Computed values

Mn3Sn2 (Pnma) by HSE12 -> calculated band gap 0.00 eV